Calculated properties

- MnPtSb6 (space group C2/m): r2SCAN meta-GGA bulk elastic modulus 51 GPa
- Si2S (space group Cmcm): r2SCAN+D4 elongation of the equilibrium crystal shape 1.29, flatness of the equilibrium crystal habit 7.06, Wulff area ratio A_{hkl}/A_total for the dominant form 81 %, mean surface energy of the equilibrium morphology 0.28 J m-2, sphericity Ψ of the equilibrium particle shape 0.49
- Ba6La2Ga4O15 (space group Cc): r2SCAN meta-GGA high-frequency dielectric constant 3.95, min ω_opt(Γ) 29 cm⁻¹, frequency of the highest optical mode at the Γ point (LO–TO splitting included) 717 cm⁻¹
- TiNb2N4 (space group Cmcm): r2SCAN meta-GGA heat of formation -1.26 eV per atom